Calculated properties

formula, space group, method, remark, electron effective mass [m_e]
Ga3AlS2Se4, Cm, r2SCAN+D4, doubtful, 0.27
BeRbK3As2, R3m, LDA+SOC, -, 0.25
Pb5SnSiO8, Imm2, DFT (r2SCAN), -, 0.48
Cd3BeSe2Te2, Fmm2, PBEsol+D3(BJ), -, 0.09
Li2Rb2SiO4, C2/m, TASK, -, 0.48
Zn2CdSeTe2, P2, LAK, -, 0.10
Al2NP, Pmn21, DFT (r2SCAN), doubtful, 0.29
BiLiNa3Cs2As, Pm, DFT (r2SCAN), -, 0.13